Calculated properties

formula, space group, case, theory, remark, surface energy [J m-2]
NdRhCu(001), Imma, -, DFT (r2SCAN), -, 1.28
Ag2InAlSe4(312), I-4, -, DFT (r2SCAN), perhaps lowered by a distortion, 0.48
ZnCrF5(10-2), C2/c, -, r²SCAN+U, -, 0.57
Au2Al3, P-3m1, (12-32) surface, DFT (r2SCAN), -, 0.95